DFT results

* Pd5B (I4/mmm), +2.4% [110] uniaxial strain: PET-OMAD-S (machine-learned potential) energy relative to the unstrained cell 3.924 meV/atom, uniaxial stress, positive in tension 3.792 GPa
* BiSbSeTe2, sheet, uniaxial strain of -1.5% parallel to the shortest primitive vector: DFT (PBEsol) energy relative to the unstrained cell 1.375 meV/atom, uniaxial stress, positive in tension -0.956 N/m